* low-density amorphous structure of InGaZnO4 at 5.24 grams per cubic centimetre, O atom (bonded to 2 Ga and 2 Zn; 3.57 Å from the defect) at interstitial H (charge +1; as a hydroxyl; nearest metals Zn at 2.4 Å, Zn at 2.5 Å, In at 2.7 Å, Ga at 3.5 Å and In at 3.6 Å): r²SCAN (remark: such values missed their lab check; a learned potential made the glass) quadrupole coupling C_Q of ¹⁷O 2.03 MHz, field-gradient asymmetry η 0.60